Simulation summary

[transition-state theory on optB88-vdW//r2SCAN+rVV10] bare Ru(0001) surface, tricarbonyl(2,3-dimethylbutadiene)ruthenium adsorbed on a full inhibitor layer of aniline (bound by aniline → C6H6N* + ½ H2; 1.9 per nm²), less one molecule per cell,, supercell area 1.57 nm², p_gas = 10 Pa (remark: not checked against measurements; with estimated vibrations): lg θeq for molecular adsorption at 250 °C, with no reactions considered = 0.0
[optB88-vdW//r2SCAN+rVV10] a-SiO2 with a surface OH coverage of 4.1 per nm², reaction O-H* + LaCp3 → O-La(C5H5)2* + CpH (LaCp3 = tris(cyclopentadienyl)lanthanum), simulation cell cross-section 1.45 nm² (remark: r2SCAN+rVV10 missed its lab check on barriers; one patch of a glass that a learned potential made; the slab has a lower form): surface reaction barrier starting from the adsorbed state = 0.62 eV, ΔETS (vs. separated reactants) = -1.14 eV